Calculated properties

cubic Sn7C (P-43m, cubic), under biaxial strain of -4.5% in the (001) plane
functional: GFN1-xTB (tight binding)
remark: without LO-TO splitting
top zone-centre optical mode: 524 cm⁻¹

rhombohedral TiKS2 (R-3m, rhombohedral), under biaxial strain of -1.5% in the (11-20) plane
functional: DFT (PBE)
DOS near EF (about ±0.2 eV): 0.451 states/eV per atom
Fermi velocity averaged over the Fermi surface: 2.015 10⁵ m/s
degree of spin polarisation around EF: 55.65 %
largest local magnetic moment (spin contribution): 0.750 μB
strain energy Es: 4.029 meV/atom
average in-plane stress (tensile positive): -1.908 GPa

WTeO6 (P4mm)
functional: DFT (r2SCAN)
remark: doubtful
orientationally averaged effective hole mass (harmonic average): 1.398 m_e

orthorhombic NbWO4 (Cmmm, orthorhombic), under biaxial strain of +1.5% in the (001) plane
functional: DFT (PBEsol)
volume: 12 Å³/atom